Calculated properties

Pb2SnSe3 in Cmmm, (010) facet, 9.1 Å thick
functional: r2SCAN+rVV10
remark: doubtful: it includes the strain energy of another functional's geometry
surface energy per unit area: 0.41 J/m2

Hf4S in P2/c, (001) facet, 11.4 Å thick
functional: DFT-LDA
remark: doubtful: it includes the strain energy of another functional's geometry
surface energy per unit area: 2.16 J/m2

Sr2MgZn in P4/mmm, (110) surface, 13.7 Å film
functional: HSE06 hybrid DFT
remark: doubtful: it includes the strain energy of another functional's geometry
surface energy per unit area: 0.50 J/m2

Y3PdAg2 in P4/mmm, (110) facet, 10.0 Å thick
functional: HSE06 hybrid DFT
remark: doubtful: it includes the strain energy of another functional's geometry
surface energy per unit area: 1.01 J/m2

BaZnTiSe4 in P4/nbm, (101) facet, 9.6 Å thick
functional: mBEEF
remark: doubtful: it includes the strain energy of another functional's geometry
surface energy per unit area: 0.41 J/m2

ordered AlAs0.4Sb0.6 in R3m, (11-20) facet, 8.4 Å thick
functional: SOGGA
remark: doubtful: it includes the strain energy of another functional's geometry
surface energy per unit area: 0.63 J/m2

Y6RuSb2 in P-62m, (10-10) facet, 14.1 Å thick
functional: r2SCAN meta-GGA
surface energy per unit area: 0.85 J/m2

BaCeN2 in P63/mmc, (11-20) surface, 5.5 Å film
functional: DFT (PBEsol)
surface energy per unit area: 0.94 J/m2

Ga3N2P in P31m, (10-10) facet, 10.2 Å thick
functional: HSE06 hybrid DFT
surface energy per unit area: 0.53 J/m2

Ag4Zn5 in I4/mmm, (100) facet, 8.2 Å thick
functional: r2SCAN+SOC
remark: doubtful: it includes the strain energy of another functional's geometry
surface energy per unit area: 1.06 J/m2

Ni2GaGe2 in Pmmn, (010) facet, 8.2 Å thick
functional: r2SCAN meta-GGA
surface energy per unit area: 0.84 J/m2

t-HfO2, (100) facet, 5.3 Å thick
functional: r2SCAN meta-GGA
remark: doubtful: the cell's symmetry or starting geometry may have kept it from a lower structure
surface energy per unit area: 2.04 J/m2

LaIr2SnSb in P4/nmm, (100) facet, 6.6 Å thick
functional: r2SCAN+SOC
remark: doubtful: the cell's symmetry or starting geometry may have kept it from a lower structure
surface energy per unit area: 1.19 J/m2

alpha-NaCoO2, (11-20) facet, 4.3 Å thick
functional: PET-OMat-S+D3(BJ) (machine-learned potential)
surface energy per unit area: 1.46 J/m2

SrMgAu2Zn2 in P-3m1, (11-20) surface, 9.0 Å film
functional: r2SCAN meta-GGA
surface energy per unit area: 0.95 J/m2

α-NaVO3 in C2/c, (110) facet, 13.8 Å thick
functional: MACE-MPA-0 (machine-learned potential)
surface energy per unit area: 0.33 J/m2

Ti4VPd3 in P4/mmm, (110) facet, 6.1 Å thick
functional: HSE06 hybrid DFT
remark: doubtful: it includes the strain energy of another functional's geometry
surface energy per unit area: 1.89 J/m2

Sr2ZrO4 in Pbam, (010) facet, 15.3 Å thick
functional: DFT (PBEsol)
surface energy per unit area: 1.16 J/m2

La2NiCuGe2 in P-6m2, (11-20) surface, 4.2 Å film
functional: DFT-LDA
remark: doubtful: it includes the strain energy of another functional's geometry
surface energy per unit area: 1.40 J/m2

La6Ag2Zn in P-3m1, (10-10) facet, 14.1 Å thick
functional: HSE06 hybrid DFT
remark: doubtful: it includes the strain energy of another functional's geometry
surface energy per unit area: 0.74 J/m2

CuCN2 in Cmcm, (100) facet, 4.5 Å thick
functional: r2SCAN meta-GGA
surface energy per unit area: 0.62 J/m2

Ti4AuIn3 in P4/mmm, (110) surface, 10.4 Å film
functional: PET-OMAD-S (machine-learned potential)
surface energy per unit area: 1.38 J/m2

Rb2NiBr4Cl2 in I4/mmm, (101) facet, 17.3 Å thick
functional: SG4
remark: doubtful: it includes the strain energy of another functional's geometry
surface energy per unit area: 0.06 J/m2

TlSe-type In0.5Ga0.5Te in I4/mcm, (100) facet, 16.5 Å thick
functional: TM
remark: doubtful: it includes the strain energy of another functional's geometry
surface energy per unit area: 0.27 J/m2